DFT results

[LDA] Mg2HgZnSeTe3 (Pmm2, #25): average volume per atom = 29 Å³ per atom